DFT results

hexagonal RhB
functional: r²SCAN
calculated bandgap: 0.00 eV